Computed values

The reaction O-SiH2(NEt2)* + H → O-SiH2(NEtCHMe)* + H2 (hydrogen abstraction by a radical; following O-H* + SiH2(NEt2)2 → O-SiH2(NEt2)* + HNEt2; the grafted Si is bonded to one O of the surface) on α-cristobalite SiO2(101) surface with 4.9 single silanol groups/nm² (calculated in a cell of 1.63 square nanometers) was studied in r2SCAN+rVV10 (remark: no other adsorption site was searched), where its zero-point correction to the adsorption energy before reaction equals 0.01 eV. The etch step H(g) → H (on its neighbour Ge), with the surface's Ge-Ge parted (the first reaction of H• near the Ge-Ge back bond of (*Ge)2GeCl2; once the site has reacted with 1 Cl2) on Cl-terminated Ge(100)-(2×1), one Cl per dimer atom (simulation cell with a 1.28 nm² cross-section parallel to the surface) was studied in r2SCAN+rVV10 (remark: includes the strain of a crowded layer), where its zero-point correction to the adsorption energy before reaction equals 0.03 eV and its zero-point correction to the reaction energy (from the separated reactants to the product) equals 0.18 eV. Within r2SCAN+rVV10, the reaction SiCl2(g) → SiCl2* (addition to dangling bonds; the Si atom bridges the two sites) at an atom of a step's edge and a top atom bonded to it (bare Si and bare C) on H-covered 4H-SiC(000-1) with bilayer steps, apart from the reacting sites (cell cross-section 2.62 nm² parallel to the surface) (remark: one of the step's bonds has already formed) is found to have a zero-point correction to the adsorption energy before reaction of 0.03 eV. The etch step (*Si)3SiBr + Br(g) → (*Si)2SiBr2 + *Si• (Br• breaking the Si-Si back bond) on Si(111), with one H on each top Si atom (1.15 nm² cell) was studied in r2SCAN+rVV10 (remark: without the halogen atom's spin-orbit coupling), where its zero-point correction to the adsorption energy before reaction equals 0 eV. The reaction O-H* + Hf(NEtMe)4 → O-Hf(NEtMe)3* + HNEtMe (first ligand exchange) on hydroxylated monoclinic ZrO2(-111), with 2.3 terminal OH, 2.3 bridging OH and 2.3 H2O per nm² (cell cross-section 1.33 nm² parallel to the surface) was studied in r2SCAN+rVV10 (remark: other bonds change too), where its zero-point correction to the adsorption energy before reaction equals -0.03 eV. The etch step COF2(g) → COF (on 1 Hf and 1 O) + F (on 2 Hf) (COF2 breaking its C-F bond) on bare amorphous HfO2 (1.19 nm² cell) was studied in r2SCAN+rVV10 (remark: one patch of a glass that a learned potential made), where its zero-point correction to the adsorption energy before reaction equals 0.05 eV and its zero-point correction to the reaction energy (from the separated reactants to the product) equals 0.05 eV.